Computed values

HSE06 on r2SCAN geometries predicts that an O atom (bonded to 2 In, 1 Ga and 1 Zn at 1.98 to 2.16 Å) in In-Ga-Zn oxide (amorphous, 3:2:1 metal atomic ratio) (non-defective cell, melt-quench realization 6) (remark: such values missed their lab check; a learned potential made the glass; the sign means little, as η is near 1) has a quadrupole coupling C_Q of ¹⁷O of -1.83 MHz.
r²SCAN predicts that an O atom (bonded to 3 Ga at 1.86 to 1.95 Å) in a-InGaO (In:Ga = 1:2) (non-defective cell, melt-quench realization 4) (remark: such values missed their lab check; a learned potential made the glass) has a quadrupole coupling C_Q of ¹⁷O of 3.90 MHz and a field-gradient asymmetry η of 0.75.
r²SCAN predicts that an O atom (bonded to 4 In; 3.75 Å from the defect) at an O vacancy (charge +2; the missing O was bonded to 1 In and 3 Zn; nearest metals Zn at 1.9 Å, Zn at 2.4 Å, Zn at 2.4 Å, In at 2.6 Å and Zn at 3.1 Å) in amorphous In-Ga-Zn oxide (In:Ga:Zn = 2:1:2) (remark: such values missed their lab check; a learned potential made the glass) has a quadrupole coupling C_Q of ¹⁷O of 4.03 MHz and a field-gradient asymmetry η of 0.41.
r²SCAN gives an O atom (bonded to 2 In and 1 Ga at 1.86 to 2.06 Å) in a-InGaO (In:Ga = 1:1) (non-defective cell, melt-quench realization 7) (remark: such values missed their lab check; a learned potential made the glass) a quadrupole coupling C_Q of ¹⁷O of 5.41 MHz and a field-gradient asymmetry η of 0.10.
r²SCAN gives an O atom (neighbours Ga at 1.87 Å (which has 3 O), Ga at 1.89 Å (5 O), In at 2.03 Å (5 O); 2.7 Å from the defect) at an O vacancy holding two H (charge 0; as two H on metals; the missing O was bonded to 3 Ga; nearest metals Ga at 1.9 Å, Ga at 1.9 Å, Ga at 2.1 Å, Ga at 3.1 Å and Ga at 3.6 Å) in a-InGaO (In:Ga = 1:5) (remark: such values missed their lab check; a learned potential made the glass) a quadrupole coupling C_Q of ¹⁷O of 4.77 MHz and a field-gradient asymmetry η of 0.83.
LAK on r2SCAN geometries gives an O atom (bonded to 1 Ga and 2 Zn; 2.54 Å from the defect) at an O vacancy holding one H (charge -1; as H on metal; the missing O was bonded to 3 Ga; nearest metals Ga at 1.6 Å, Ga at 1.7 Å, Ga at 2.2 Å, Zn at 3.3 Å and Ga at 3.5 Å) in a-GaZnO (Ga:Zn = 2:1) (remark: such values missed their lab check; a learned potential made the glass; metals trap two of the electrons) a quadrupole coupling C_Q of ¹⁷O of 5.23 MHz.
HSE06 on r2SCAN geometries predicts that an O atom (neighbours Zn at 1.92 Å (which has 3 O), Ga at 2.00 Å (4 O), Zn at 2.10 Å (5 O), In at 2.11 Å (4 O); 2.46 Å from the defect) at an O vacancy holding one H (charge +1; as H on metal; the missing O was bonded to 1 In, 1 Ga and 1 Zn; nearest metals Ga at 1.8 Å, Zn at 2.3 Å, In at 2.6 Å, Ga at 3.2 Å and Zn at 3.3 Å) in In-Ga-Zn oxide (amorphous, 1:2:1 metal atomic ratio) (remark: such values missed their lab check; a learned potential made the glass) has a quadrupole coupling C_Q of ¹⁷O of 2.22 MHz and a field-gradient asymmetry η of 0.74.
HSE06 on r2SCAN geometries gives an O atom (bonded to 4 Zn; 4.00 Å from the defect) at interstitial H (charge -1; as a hydroxyl; nearest metals In at 2.4 Å, Zn at 2.5 Å, Zn at 2.5 Å, In at 2.6 Å and Zn at 3.4 Å) in a-InZnO (In:Zn = 1:2) (remark: such values missed their lab check; a learned potential made the glass; it may ionize in a larger cell; metals trap two of the electrons, and in HSE06 such forms are almost never as stable as charge +1) a quadrupole coupling C_Q of ¹⁷O of 2.63 MHz.